First-principles data

Crystal; Space group; Method; Calculated energy gap [eV]
TiOs2Zn; Fm-3m; r2SCAN; 0.00
PaBi6Sr8SbO24; P-1, #2; HSE06; 1.42